Calculated properties

Calculations on the H-O pair (H_i–O_i) in monoclinic zirconia (space group No. 14) (charge -1, C1 symmetry, atom: the defect's H, with 1 O and 2 Zr as neighbours) with r²SCAN yield a H···O distance to the nearest acceptor that the O–H bond points toward of 1.95 angstrom, an oxygen–oxygen distance from the donor to the closest acceptor that its O–H bond points towards of 2.88 angstrom and a ∠O–H···O (nearest acceptor faced by O–H) of 162 deg. Calculations on an O atom (bonded to 4 Zn; 3.38 Å from the defect) at interstitial H (charge -1; as a hydroxyl; nearest metals Zn at 2.4 Å, Zn at 2.4 Å, Zn at 2.6 Å, Zn at 2.6 Å and Zn at 2.7 Å) in amorphous oxide of Ga and Zn in the atomic ratio 1:5 with r²SCAN (remark: such values missed their lab check; a learned potential made the glass; metals trap two of the electrons, and in HSE06 such forms are almost never as stable as charge +1; includes a lasting rearrangement of the glass) yield a ¹⁷O quadrupolar coupling constant C_Q of -0.87 MHz and an EFG asymmetry parameter η of 0.50. With r²SCAN, we obtain for S impurity at the Σ9 (221)[1-10] symmetric tilt grain boundary in face-centered cubic Ag (area per solute atom of 0.76 nm²) (remark: not checked against measurements) a solute segregation energy at the as-cleaved fracture surface, no redistribution to more stable sites, relative to a substitutional site in bulk Ag (negative means attraction to the surface) of -1.13 eV. Calculations on the gas-phase electron-impact dissociative ionization BiH + e⁻ → H⁺ + Bi + 2e⁻ with PBE0-D3(BJ)//ωB97X-D3(BJ) (remark: not checked against measurements) yield a 0 K thermochemical threshold energy of 15.82 eV. Calculations on Au at an interstitial site (Au_i) in InP (indium phosphide) with r2SCAN+rVV10 with HSE06 band edges + a hydrogenic model with r2SCAN's band mass (remark: a lower state may be missing; spin-orbit coupling matters here, and is left out; less sure for a partly filled d or f shell) yield a (0/+1) CTL above the VBM of 1.41 eV and a (0/+1) CTL below the CBM of 0.01 eV. With scalar-relativistic PBE0, we obtain for an isolated pair of neutral O and Na atoms (lowest electronic state found, relative to the separate atoms) (remark: not checked against measurements) an interaction potential at an internuclear distance of 0.3 Å of 945.1 eV, an interaction potential at an internuclear distance of 0.35 Å of 655.9 eV, an interaction potential at an internuclear distance of 0.4 Å of 462.2 eV, an interaction potential at an internuclear distance of 0.45 Å of 330.3 eV, an interaction potential at an internuclear distance of 0.5 Å of 239.1 eV and an interaction potential at an internuclear distance of 0.6 Å of 130.7 eV. With PBEsol + Landauer transport, we obtain for the fcc Ir(111) / one sheet of 2H-TaS2 / fcc Ir(111) junction (listed from the bottom up, matched at 13:9:13 surface cells, strained by up to 1%, each crystal's close-packed rows turned from the last one's by 14° then 14°, the two leads twinned, taking the sheet's zigzag rows) (remark: the same calculation in r2SCAN missed its lab check on sharp joins of pure metals; an idealized interface) a resistance-area product of 2.76 fΩ m², an electron reflection coefficient R (mean) of 83.9 % and a Landauer conductance divided by cross-sectional area of 0.3043 ×10¹⁵ S/m². With ωB97M-V/SMD//B3LYP-D4, we obtain for the aqueous cleavage of the Ga-O bond of Ga(OH)2(H2O)-OIn(OH)2(H2O) (a cluster model of an oxide of In, Ga, Zn or Sn, such as IGZO or ITO) by F⁻ (3 further explicit waters, etchant at 1 mol/L, a path on which the metal first binds the new group) (remark: this method missed its lab check; includes the metal's uptake of water; the metal may hold too few waters; forms with a further bridge, which can be much lower, were left out) an electronic energy of the reactant complex relative to the isolated reactants of -112.0 kJ mol⁻¹, a TS1 electronic energy relative to the free reactants (Ga-F bond forms) of -88.0 kJ mol⁻¹, an INT electronic energy vs. separated reactants (non-water ligand added to metal, target bond unbroken) of -108.5 kJ mol⁻¹, an electronic energy change from the isolated reactants to transition state 2 (Ga-O bond dissociation) of -86.7 kJ mol⁻¹ and an electronic energy change from the isolated reactants to the product complex of -93.0 kJ mol⁻¹. Calculations on H interstitial near the amorphous Al2O3/amorphous In3GaZn2O8 interface (within amorphous In3GaZn2O8, 0.5 Å off interface 1, attached to 1 O in charge state q = +1, to 1 In and 1 Zn in charge state q = -1) with TASK (remark: one site in one model; one charge is only metastable; its depth differs with its charge; the same calculation in HSE06 missed its lab check) yield a (+1/0) charge transition level above the VBM of amorphous In3GaZn2O8 of 4.43 eV. Calculations on bis(1-dimethylamino-2-propoxo)nickel adsorbed on α-cristobalite SiO2(101) with 4.9 single silanols per nm² (molecular adsorbate, areal density 0.61 nm⁻²) with r2SCAN+rVV10 (remark: this method missed its lab check) yield an adsorption energy (negative if bound) of -1.80 eV. Calculations on the model's 3 O atoms bonded to two Ga and one Si in the amorphous SiO2 in a stack of SiO2/GaN (polar faces) with PBEsol on HSE06 geometries (remark: atoms' shifts narrowly missed their lab check; one small model of the interface) yield an average O 1s binding-energy shift in the initial-state approximation, referenced to the mean of the oxygen atoms inside the amorphous SiO2 of 0.63 eV, an initial-state O 1s XPS shift (minimum, referenced to the average peak position inside the amorphous SiO2 film) of 0.58 eV and a highest initial-state O 1s binding energy shift with respect to the average inside the a-SiO2 of 0.73 eV. With HSE, we obtain for Cd on Si's site in β-Si3N4 (space group P63/m) (net spin 1 μB at charge -1 and 0 μB at charge -2) (remark: such values missed their lab check) a Franck–Condon energy E_FC in final charge state -1, from the ground-state geometry of initial charge state -2 of 0.72 eV, a dimensionless Huang–Rhys coupling constant S for the defect relaxing in charge state -1 from its charge -2 geometry of 12, an effective phonon energy ħΩ in charge state -1, along the -1/-2 configuration coordinate of 49 meV, a Franck–Condon energy E_FC in final charge state -2, from the ground-state geometry of initial charge state -1 of 0.86 eV, a dimensionless Huang–Rhys coupling constant S for the defect relaxing in charge state -2 from its charge -1 geometry of 13 and an effective phonon energy ħΩ in charge state -2, along the -1/-2 configuration coordinate of 57 meV.